{"compound": "SrCuH", "space_group": "Cmcm", "system": "element: Cu", "method": "r2SCAN", "average Cu 2p3/2 screening shift [eV]": 0.34}
{"compound": "BaSrCu₂", "space_group": "P6₃mc", "system": "element: Cu", "method": "r2SCAN", "average Cu 2p3/2 screening shift [eV]": 0.16}
{"compound": "SrCu₄As₂", "space_group": "R3̄m", "method": "r2SCAN", "average Cu 2p3/2 screening shift [eV]": 0.41}